Task: estimate the transition-state theory on optB88-vdW//r²SCAN+rVV10 result for the reaction O-H* + Hf(NMe2)4 → O-Hf(NMe2)3* + HNMe2 (Hf(NMe2)4 = tetrakis(dimethylamido)hafnium) at a full inhibitor layer of pinacolborane (bound by HBpin + H* → BC6H12O2* + H2; 3.3 per nm²) on amorphous HfO₂ surface bearing 6.7 OH groups per nm² (1.19 nm² cell, gas at 10 Pa) (remark: not checked against measurements; from a constrained structure, not a true saddle; one patch of a glass that a learned potential made; the final products' energy is unknown; with estimated vibrations).
Answer: log10 of the net rate per site in s⁻¹, ignoring competing reactions (150 °C) -75.2, log10 of the net rate per site in s⁻¹, ignoring competing reactions (250 °C) -61.8 and log10 of the net rate per site in s⁻¹, ignoring competing reactions (350 °C) -52.7